Simulation summary

Crystal & Space group & System & Functional & Remark & γ_surf [J/m2] & measured \\
\hline
(100) CoCuAl2 surface & Pmn21, no. 31 & 4.1 Å thick layer & PBEsol & - & 1.62 & - \\
(010) Ru3NiPt2Al6 surface & Cmmm, no. 65 & 12.8 Å thick layer & PBEsol & - & 1.96 & - \\
(110) Mg4Ag5Cd surface & P4/mmm, no. 123 & 9.5 Å thick layer & PET-OMAD-S (machine-learned potential) & - & 0.88 & - \\
(100) Sc4AlN5 surface & C2/m, no. 12 & 18.0 Å thick layer & PBEsol & - & 3.60 & - \\
(001) orthorhombic NiSi surface & Pnma, no. 62 & 11.2 Å thick layer & PBE & - & 1.87 & - \\
(0001) C40 TaSi2 surface & - & 10.9 Å thick layer & PBE & doubtful: it includes the strain energy of another functional's geometry & 2.34 & - \\
RuIr & P4/mmm & (110) surface, 9.6 Å film & LDA & doubtful: it includes the strain energy of another functional's geometry & 3.93 & - \\
(010) InGa2As3 surface & Imm2, no. 44 & 12.5 Å thick layer & r2SCAN & doubtful: it includes the strain energy of another functional's geometry & 0.67 & - \\
Al3P2As & P3m1 & (11-20) surface, 7.9 Å film & RPBE+D3 & doubtful: it includes the strain energy of another functional's geometry & 0.96 & - \\
(110) Ba2YNbO6 surface & Fm-3m, no. 225 & 6.0 Å thick layer & PBEsol & doubtful: it includes the strain energy of another functional's geometry & 1.33 & - \\
(0001) Li3Ga2 surface & R-3m, no. 166 & 9.2 Å thick layer & revPBE & - & 1.58 & - \\
CsCl-type RuSi & Pm-3m & (110) surface, 12.4 Å film & SevenNet-0 (machine-learned potential) & - & 0.65 & - \\
(111) Cu3Au-type Pt3Mn surface & - & 11.3 Å thick layer & r2SCAN & - & 1.78 & - \\
(100) ZrO2 surface & P42/nmc, no. 137 & 3.6 Å thick layer & revTPSS & doubtful: it includes the strain energy of another functional's geometry & 0.91 & ZrO2 (tetragonal, P42/nmc): mean surface energy 0.9 J/m² (powder, nanostructure, surface enthalpy, nanocrystalline, area from XRD crystallite size, oxide melt solution calorimetry) \\
(010) Pt2GeSi surface & P21/m, no. 11 & 7.3 Å thick layer & PBEsol & - & 1.52 & - \\
GeSiO4 & Cmmm & (010) surface, 6.1 Å film & LDA & doubtful: it includes the strain energy of another functional's geometry & 1.28 & - \\
(110) half-Heusler LuPtBi surface & - & 11.5 Å thick layer & PET-OMat-S (machine-learned potential) & - & 0.93 & - \\
(010) TaAl surface & Cmmm, no. 65 & 19.0 Å thick layer & PBE & - & 2.01 & - \\
PdSn & Pnma & (010) surface, 7.8 Å film & PET-OMat-S (machine-learned potential) & - & 0.89 & - \\
(001) InI surface & Cmcm, no. 63 & 9.4 Å thick layer & BLYP & doubtful: it includes the strain energy of another functional's geometry & -0.05 & - \\
(10-10) MgZn5O6 surface & P31m, no. 157 & 9.9 Å thick layer & PBE+D3(BJ) & doubtful: it includes the strain energy of another functional's geometry & 1.19 & - \\
(010) In2AlPAs2 surface & Cm, no. 8 & 6.2 Å thick layer & PBE+D3(BJ) & doubtful: it includes the strain energy of another functional's geometry & 0.84 & - \\
(001) PdSb2 surface & C2/c, no. 15 & 15.0 Å thick layer & LAK & doubtful: it includes the strain energy of another functional's geometry & 0.82 & - \\
(11-20) TiCrC2 surface & R-3m, no. 166 & 8.8 Å thick layer & PBE & doubtful: it includes the strain energy of another functional's geometry & 2.79 & - \\
MgZnO2 & R-3m & (11-20) surface, 6.1 Å film & SevenNet-0 (machine-learned potential) & - & 1.71 & - \\
(001) beta-FeP4 surface & - & 13.7 Å thick layer & PET-OMat-S (machine-learned potential) & - & 0.77 & - \\
Co2ZrSi2 & I4/mmm & (100) surface, 9.3 Å film & PBEsol & - & 2.89 & - \\
rutile GeO2 & P42/mnm & (101) surface, 9.7 Å film & PBE & doubtful: it includes the strain energy of another functional's geometry & 1.56 & - \\
FeB-type LaSi & Pnma & (001) surface, 11.9 Å film & PBE+D3 & - & 1.36 & - \\
(10-10) hexagonal ReB2 surface & - & 10.1 Å thick layer & PET-OMat-S (machine-learned potential) & - & 3.13 & - \\
(100) Ga4AlAs5 surface & Imm2, no. 44 & 8.1 Å thick layer & r2SCAN+D3(BJ) & doubtful: it includes the strain energy of another functional's geometry & 0.89 & - \\
(0001) corundum-type In2O3 surface & - & 9.7 Å thick layer & SevenNet-0+D3(BJ) (machine-learned potential) & - & 1.27 & - \\